Simulation summary

1. H_ad on the (111) face of Pt, 2.1 H/nm², most stable site: rev-vdW-DF2 maximum displacement of the host atoms 0.12 Å, host strain energy E_strain 0.04 eV
2. perovskite CaTiO3 with 1 Ga for Ti and 1 interstitial H in 8 formula units, lowest arrangement found, stress-free, space group P1, pseudocubic axes a ≤ b ≤ c: r2SCAN+rVV10 (remark: this method missed its lab check; the cell is polar, so this may be a frozen ferroelectric's response) polar soft-mode frequency ω_SM along a 106 cm^-1, soft-mode frequency (E ∥ b) 84 cm^-1, frequency of the c-polarised soft phonon 72 cm^-1, fraction of the a-axis ionic permittivity due to the soft mode 0.15, ratio of the soft-mode dielectric strength to the ionic permittivity along b 0.23, ratio of the soft-mode dielectric strength to the ionic permittivity along c 0.56
3. indium gallium oxide (amorphous, 1 In per 5 Ga), H atom (of a hydroxyl; nearest O at 0.976 and 1.86 Å; its O has Ga at 1.83 Å (which has 4 O), Ga at 2.16 Å (4 O)) at an O vacancy holding two H (charge +2; as one H on metal and a hydroxyl; the missing O was bonded to 3 Ga; nearest metals Ga at 2.0 Å, Ga at 2.2 Å, Ga at 2.6 Å, Ga at 3.2 Å and Ga at 3.4 Å): HSE06 on r2SCAN geometries (remark: such values missed their lab check, which had only other elements; a learned potential made the glass) ²H quadrupole coupling constant C_Q 0.257 MHz, electric field gradient asymmetry parameter 0.09
4. non-crystalline In–Ga–Zn oxide with [In]:[Ga]:[Zn] = 1:1:4, O atom (neighbours Zn at 1.87 Å (which has 4 O), Zn at 1.89 Å (4 O), Zn at 1.89 Å (5 O); 1.98 Å from the defect) at an O vacancy (charge +2; the missing O was bonded to 1 Ga and 3 Zn; nearest metals Zn at 1.8 Å, Zn at 2.3 Å, Zn at 2.3 Å, Ga at 2.3 Å and Ga at 3.2 Å): r2SCAN with a full core hole (remark: such values missed their lab check; a learned potential made the glass; includes a lasting rearrangement of the glass) shift in the O K-edge absorption threshold with respect to the same atom without the defect -0.16 eV, shift in the center of gravity of the O K-edge absorption relative to the same atom without the defect -0.11 eV
5. C–Lu pair (neutral atoms, isolated), lowest-energy electronic solution found, vs. two non-interacting atoms: scalar-relativistic PBE0 (remark: not checked against measurements) pair potential V(r) at r = 0.5 Å 647.5 eV, pair potential V(r) at r = 0.6 Å 360.3 eV, pair potential V(r) at r = 0.7 Å 206.7 eV, pair potential V(r) at r = 0.8 Å 118.6 eV, pair potential V(r) at r = 0.9 Å 67.87 eV, pair potential V(r) at r = 1 Å 38.85 eV
6. W, diffusion of interstitial H, path: the lowest for long-range travel: r²SCAN (remark: the same calculation in PBEsol missed its lab check) migration volume (positive if pressure raises the barrier) 0.1 Å^3, biaxial strain sensitivity of the activation energy for migration, (110) plane, tension positive, signed minimum over orientations -51 meV/%, strain derivative of the migration barrier for biaxial strain in the (110) plane (tensile positive), maximum over orientations 8 meV/%, min. dE_m/dε over orientations (uniaxial stress ∥ [100], tensile ε > 0) -32 meV/%, largest (most positive) strain coefficient of the migration energy among orientations, under uniaxial tension along [100] 14 meV/%
7. otherwise Cl-covered Si(001)-2×1, reaction PH2C(CH3)3(g) → PHC(CH3)3* + H* (dissociative adsorption) at the two atoms of one dimer (bare Si and bare Si), 2.36 nm² cell: r2SCAN+rVV10 d(P–Si) at the TS (bond formed) 2.31 Å, d(H–Si) at the TS (bond formed) 1.96 Å, TS bond length of the P–H bond that is cleaved 1.60 Å, lower bound on the imaginary frequency of the transition state 821 cm^-1
8. amorphous In-Ga-Zn oxide (In:Ga:Zn = 1:3:2), O atom (bonded to 2 Ga and 1 Zn; to 1 In, 2 Ga and 1 Zn without the defect; 2.63 Å from the defect) at an O vacancy holding one H (charge -1; as H on metal; the missing O was bonded to 2 In, 1 Ga and 1 Zn; nearest metals Ga at 1.8 Å, In at 1.9 Å, Zn at 2.6 Å, In at 3.0 Å and Ga at 3.6 Å): r²SCAN (remark: not checked against measurements; a learned potential made the glass; it may ionize in a larger cell; metals trap two of the electrons, and in HSE06 such forms are almost never as stable as charge +1; without the cell's charged background, about 0.2 eV higher per unit of positive charge; with the core hole its sign may differ) initial-state O 1s core-level binding energy shift relative to the O average in the defect-free film 0.57 eV, ΔE_B(O 1s, initial state) with respect to the same site in the defect-free cell -0.07 eV
9. a-Al2O3 with an OH site density of 7.2 sites/nm², reaction O-[C4H12NSi]* + Hf(NMe2)4 → O-Hf(NMe2)3* + [C4H12NSi]NMe2 (Hf(NMe2)4 = tetrakis(dimethylamido)hafnium) at a full inhibitor layer of bis(dimethylamino)dimethylsilane (bound by SiMe2(NMe2)2 + H* → SiC4H12N* + C2H7N; 1.8 per nm²), less one molecule per cell,, A = 1.11 nm², P = 10 Pa: transition-state theory on ωB97M-V//r2SCAN+rVV10 (remark: not checked against measurements; crowded by its periodic images; from a constrained structure, not a true saddle; one patch of a glass that a learned potential made; the slab has a lower form; with estimated vibrations) log10 of the net turnover frequency in s⁻¹ at 150 °C, neglecting competing reactions -4.2, log10 of the net turnover frequency in s⁻¹ at 250 °C, neglecting competing reactions -4.3, log10 of the net turnover frequency in s⁻¹ at 350 °C, neglecting competing reactions -4.5
10. amorphous Si3N4 surface with 4.3 NH2 nm⁻² and 4.3 NH nm⁻², reaction C4H11O3Si* + H* → C4H10 + H2O3Si* at a full inhibitor layer of butyltrihydroxysilane (bound by Si(nBu)(OH)3 + NH2* → SiC4H11O3* + NH3; 3.4 per nm²), slab cell with a surface area of 1.16 nm²: r2SCAN+rVV10 (remark: one patch of a glass that a learned potential made; the slab has a lower form) net Bader charge of the reacting N atom at the TS -1.85 e, net Bader charge of the reacting H atom at the TS 0.40 e, net Bader charge of the reacting Si atom at the TS 3.24 e, net Bader charge of the reacting C atom at the TS -0.52 e
11. SiHCl3 adsorbed on α-quartz SiO2(0001) with 9.7 geminal silanols per nm², coverage 0.70 per nm², intact: RPBE-D3//r2SCAN+rVV10 (remark: the same calculation in r2SCAN+rVV10 missed its lab check) E_ads (negative for stable adsorption) -0.30 eV
12. Zn substitution for Si at the (110) TB in MnP-type NiSi, one solute per 0.68 nm² of boundary area: RPBE (remark: not checked against measurements) impurity segregation energy at the most favourable site with respect to a substitutional lattice site in bulk NiSi (negative = exothermic) -0.32 eV
13. rutile TiO2, (101) film at -0.5% biaxial strain, space group P21/c, the ideal rutile cell's axes: r2SCAN+rVV10 (remark: this method missed its lab check; r2SCAN+rVV10 missed a lab check of how strain shifts anatase's soft mode; undoped rutile TiO2 comes out much too soft) polar soft-mode frequency ω_SM along a 112 cm^-1, soft-mode frequency (E ∥ b) 123 cm^-1, frequency of the c-polarised soft phonon 112 cm^-1, fraction of the a-axis ionic permittivity due to the soft mode 0.49, ratio of the soft-mode dielectric strength to the ionic permittivity along b 0.96, ratio of the soft-mode dielectric strength to the ionic permittivity along c 0.63
14. wurtzite GaN with Ca on 16.7% of the cation sites and Ti on 16.7% of the cation sites, (0001) film at -2% biaxial strain, one quasi-random Ga32Ca8Ti8N48 cell: r²SCAN (remark: not checked against measurements) piezoelectrically stiffened longitudinal sound velocity along the c axis 7.36 km/s
15. amorphous In-Ga oxide (In:Ga = 1:1), O atom (bonded to 1 In and 2 Ga; 2.78 Å from the defect) at interstitial H (charge -1; as a hydroxyl; nearest metals Ga at 2.3 Å, In at 2.5 Å, In at 2.8 Å, In at 3.1 Å and In at 3.4 Å): HSE06 on r2SCAN geometries (remark: such values missed their lab check; a learned potential made the glass; metals trap two of the electrons, and in HSE06 such forms are almost never as stable as charge +1; includes a lasting rearrangement of the glass) C_Q (e²qQ/h) of ¹⁷O 5.05 MHz
16. Si(OH)2F-NHSiH3 + H2O reaction in aqueous solution (Si–N cleavage, silicon nitride cluster model), associative mechanism, in pure water, 3 extra water molecules treated explicitly: DLPNO-CCSD(T)/CBS//B3LYP-D4 plus ωB97M-V/SMD solvation (remark: this method missed its lab check) ΔG of the reactant complex vs. separated reactants (25 °C) 14.4 kJ/mol, Gibbs free energy of the first transition state (Si-O bond formation) relative to the separated reactants at 25 °C 36.3 kJ/mol, relative Gibbs energy of intermediate 1 (adduct, 25 °C, separated reactants = 0) 32.8 kJ/mol, ΔG of the second intermediate vs. separated reactants (adduct, 25 °C) 57.5 kJ/mol, Gibbs free energy change at 25 °C from the isolated reactants to the third transition state (transfer of hydrogen) 69.9 kJ/mol, G_rel of the 3rd intermediate (adduct, T = 25 °C, zero at isolated reactants) 4.2 kJ/mol
17. A-type La2O3, N substitutional on O, charge 0, spin 1/2, on the O site with 6 La at a mean 2.73 Å, about D3d symmetry, nucleus: La with 7 O at 2.36 to 2.74 Å, 4.78 Å from the atom with the most spin, mean of 6 alike: HSE (remark: the isotropic part lacks core polarization) smallest-magnitude principal value of the HFC tensor A(¹³⁹La) 0.22 MHz, ¹³⁹La A-tensor principal component (intermediate in magnitude) 0.32 MHz, lanthanum-139 principal hyperfine constant A_zz (largest in magnitude) 0.90 MHz
18. atomic F adsorbate/Mo(321) system: detailed balance with unit sticking on r2SCAN+rVV10//rev-vdW-DF2 (remark: the same calculation in rev-vdW-DF2 missed its lab check on binding energies) log₁₀ of the desorption rate coefficient in s⁻¹ at 200 °C -46.7, log₁₀ of the desorption rate coefficient in s⁻¹ at 300 °C -36.0, log₁₀ of the desorption rate coefficient in s⁻¹ at 400 °C -28.5
19. the aqueous cleavage of the Si-Si bond of Si(GeH3)(SiH3)(OH)-SiH3 (a cluster model of SiGe) by OH⁻, 3 further explicit waters, etchant at 1 mol/L, associative path: r2SCAN-D4/SMD//B3LYP-D4 (remark: this method missed its lab check) ΔG of the reactant complex vs. separated reactants (25 °C) -19.8 kJ/mol, Gibbs free energy of the first transition state (Si-O bond formation) relative to the separated reactants at 25 °C 37.9 kJ/mol, relative Gibbs energy of intermediate 1 (adduct, 25 °C, separated reactants = 0) 3.5 kJ/mol, G(TS2) − G(separated reactants) for the Si–Si bond-breaking step at 25 °C 33.5 kJ/mol, G_rel of intermediate 2 after bond scission and attachment of a new group to the center (25 °C, reference: separated reactants) 5.9 kJ/mol, Gibbs free energy change at 25 °C from the isolated reactants to the third transition state (transfer of hydrogen) -3.1 kJ/mol
20. Y_Mo in free-standing monolayer 2H-MoTe2: dielectric-dependent range-separated hybrid r2SCAN (remark: such values missed their lab check) charge-state transition level (−1/0) referenced to the VBM 0.95 eV, charge-state transition level (−1/0) under the CBM 0.96 eV, ε(0/-1) vs. vacuum -4.45 eV, charge-state transition level (−2/−1) referenced to the VBM 1.57 eV, charge-state transition level (−2/−1) under the CBM 0.33 eV, ε(-1/-2) vs. vacuum -3.83 eV
21. cod adsorbed on Si-terminated IrSi(011) (axes b < a < c), cod: 1,5-cyclooctadiene: rev-vdW-DF2 nearest-neighbour C_ads–Ir_surf distance 2.25 Å, nearest-neighbour C_ads–Si_surf distance 1.88 Å, longest C–C bond in the adsorbed species 1.55 Å
22. a-InGaZnO4 cooled at a rate of 270 × 10¹² K/s, O atom (bonded to 1 In, 1 Ga and 1 Zn; 3.12 Å from the defect) at an O vacancy holding one H (charge +1; as H on metal; the missing O was bonded to 2 In and 2 Zn; nearest metals Zn at 2.0 Å, Zn at 2.0 Å, In at 2.1 Å, Zn at 3.2 Å and Ga at 3.3 Å): r²SCAN (remark: such values missed their lab check; a learned potential made the glass; includes a lasting rearrangement of the glass) C_Q (e²qQ/h) of ¹⁷O 4.72 MHz, electric field gradient asymmetry parameter 0.27
23. beta-Ga2O3 [C2/m], N on O's site next to interstitial H, in its lowest form at each charge: DD-r2SCAN (remark: the pair may not be bound; not checked against measurements) lowest eigenvalue of the elastic dipole tensor in charge state +2, with the Fermi level at the VBM (positive for lattice expansion) -4.0 eV, intermediate principal value of the elastic dipole tensor (positive = expansive) for charge state +2, Fermi level at the VBM 8.3 eV, elastic dipole tensor, max. principal value (q = +2, E_F at VBM, > 0 for expansion) 13.3 eV
24. Al1 Rh1 [Pm-3m], chlorine trapped by the aluminum vacancy: RPBE on rescaled r2SCAN geometries (remark: not checked against measurements; the small cell strains the interstitial, raising its energy) base-10 logarithm of the number of vacancies per host atom needed to bind half of the chlorine atoms at 100 °C -55.0, base-10 logarithm of the number of vacancies per host atom needed to bind half of the chlorine atoms at 400 °C -30.6, base-10 logarithm of the number of vacancies per host atom needed to bind half of the chlorine atoms at 800 °C -19.3